First-principles data

cubic PuTe [No. 225], (110) slab, 8.7 Å thick layer / MACE-MPA-0 (machine-learned potential) / surface energy: 0.77 J m⁻²
Rb2PuCl6 [P-3m1], (10-10) surface, 18.8 Å film / DFT-HSE06 / ionization energy: 7.13 eV
tetragonal AgAuPdY [No. 119], (100) slab, 8.3 Å thick layer / DFT-PBEsol / WF: 3.88 eV
tetragonal ordered Hf₂Ge₀.₅Si₀.₅ [No. 124], (101) slab, 8.1 Å thick layer / DFT-HSE06 / calculated band-gap energy: 0.00 eV
cubic SrFrF₃ [No. 221], neutral interstitial krypton atom, supercell size: 35 atoms, reference: pure elements / PET-MAD-S 1.6 (machine-learned potential) / E_form: 2.29 eV
DyCd [Pm-3m] / DFT-r2SCAN / E_form: -0.17 eV/atom
LaGa4Al [Cmcm], (110) surface, 8.6 Å film / DFT (LDA) / WF: 3.50 eV
hexagonal BiPd₂ [No. 189] / DFT-r2SCAN / lattice parameter a: 7.738 Å / c: 3.262 Å / theoretical density: 12.42 g/cm^3 / nearest-neighbor distance averaged over all atoms: 2.773 Å / min. internuclear distance: 2.723 Å
hexagonal ordered V₂Ge₀.₅Si₀.₅N [No. 187], neutral interstitial helium atom, cell size N_atoms = 32 / r2SCAN+SOC / density of states N(E) averaged over approximately EF ± 0.4 eV: 0.685 states/eV per atom
tetragonal BiAgMg [No. 129] / DFT (LDA) / density of states N(E) averaged over approximately EF ± 0.2 eV: 0.207 states/eV per atom
RuB2 [Pmmn], (100) surface, 8.6 Å film / DFT-r2SCAN / surface energy: 2.67 J m⁻²
tetragonal NbFePb₂O₆ [No. 139], substitutional thallium impurity at the lead site, 1 in every 6 substituted / DFT-HSE06 (remark: not the ground state) / maximum spin magnetic moment on a single atom: 4.170 μ_B
Na2CaZn2O4 [C2/m], Au substituting for Zn, 1 in 6 / SOGGA11 / net spin magnetic moment per cell: 1 μ_B / maximum spin magnetic moment on a single atom: 0.265 μ_B
tetragonal In₂AuPd₉ [No. 123], neutral indium monovacancy, cell size N_atoms = 24 / LAK / density of states N(E) averaged over approximately EF ± 0.4 eV: 0.856 states/eV per atom
Zn4SSe2Te [R3m], (11-20) surface, 10.0 Å film / DFT-PBEsol / ionization energy: 5.41 eV
rhombohedral AgBr₃ [No. 166], (112̄0) slab, 4.2 Å thick layer / DFT-r2SCAN / ionization energy: 6.50 eV
trigonal ordered HfS₁.₅Se₀.₅ [No. 156], neutral interstitial hydrogen atom, cell size N_atoms = 24 / HSE06+D3(BJ) (remark: doubtful) / calculated width of the largest electronic gap close to EF: 0.753 eV
monoclinic Hf₃Sc₂YN₆ [No. 12], neutral hafnium monovacancy (site 2 of 2), supercell size: 36 atoms, reference: pure elements / DFT-r2SCAN (remark: doubtful) / E_form: 3.36 eV
rhombohedral ZrSHCl [No. 160], neutral chlorine monovacancy, cell size N_atoms = 28 / r2SCAN+D3(BJ) / net spin magnetic moment per cell: 0.999 μ_B / maximum spin magnetic moment on a single atom: 0.138 μ_B
HfTiSnS6 [Cm] / r2SCAN+D3(BJ) / avg. distance from Sn to its 6 NNs: 2.556 Å / avg. distance from Ti to its 6 NNs: 2.454 Å
Ca2LaCu [P4mm] / WC / density of states N(E) averaged over approximately EF ± 0.4 eV: 1.141 states/eV per atom
rhombohedral In₄HgAs₄Se [No. 160], substitutional lead impurity at the indium site (site 2 of 4), 25% Pb-doped / DFT-r2SCAN / lattice parameter a: 4.374 Å / c: 54.41 Å / average distance from the dopant site to its 4 nearest neighbors: 2.789 Å / relative change in mean atomic volume: 4.645 %
RbAuS2O8 [P-1], neutral Cu interstitial, 36-atom cell / DFT (LDA) / calculated width of the largest electronic gap close to EF: 2.122 eV / calculated gap between the highest occupied and lowest unoccupied levels: 0.432 eV
Y3Rh [Pnma], (100) surface, 10.6 Å film / DFT-PBEsol / density of states N(E) averaged over approximately EF ± 0.2 eV: 1.413 states/eV per atom
monoclinic In₇TiAs₅Sb₃ [No. 8], large pair separation / DFT-HSE06 (remark: doubtful: it includes the strain energy of another functional's geometry) / pair binding energy (negative = bound): -0.197 eV
tetragonal Zn₅Cu₄ [No. 139] / AM05 / lowest optical-branch frequency at the BZ center (negative for an imaginary mode): 109.2 cm⁻¹
monoclinic PdCoAs₆ [No. 12], (110) slab, 8.9 Å thick layer / SG4 / WF: 4.63 eV
Cu3InSe4 [I-42m], (100) surface, 5.6 Å film / DFT-PBEsol / ionization energy: 4.84 eV
Ta2Se, neutral Ta vacancy (14-fold site) in a sheet, 54-atom cell / DFT (LDA) / WF: 4.06 eV
trigonal ordered In₀.₅Ga₀.₅Se₀.₂₅Te₀.₇₅ [No. 156], neutral selenium monovacancy, supercell size: 32 atoms, reference: pure elements / rVV10 / E_form: 2.19 eV
trigonal YbK₂CsP₂O₈ [No. 164], neutral ytterbium on the potassium site, cell size N_atoms = 28 / DFT-r2SCAN (remark: 4f levels left out; 4f moments left out) / calculated width of the largest electronic gap close to EF: 5.403 eV / calculated gap between the highest occupied and lowest unoccupied levels: 0.000 eV
rhombohedral Sr₂Ba₅ [No. 166], (112̄0) slab, 10.2 Å thick layer / DFT-PBEsol / WF: 2.50 eV